Formula; Space group; Theory; Result
SrYAuSe3; Cmcm; r2SCAN+rVV10; "electrons per atom (filled shells, Y 4d) 1.9; electrons per atom (filled shells, Au 5d) 9.6; band centre from the valence band top (filled shells, Au 5d) -4.03 eV; electrons per atom (filled shells, Se 4p) 4.9; band centre from the valence band top (filled shells, Se 4p) -2.73 eV"
La2Y2Mg; C2/m; DFT-r2SCAN; "reflectance (450 nm) 62 %; reflectance (550 nm) 63 %; reflectance (633 nm) 64 %; reflectance (650 nm) 64 %"